Calculated properties

crystal  symmetry  method  bulk modulus B [GPa]
Sr3FeNb2O9  P-3m1  PET-OMat-S (machine-learned potential)  78
ZrBi2Sb  Cmc21  HSE06  72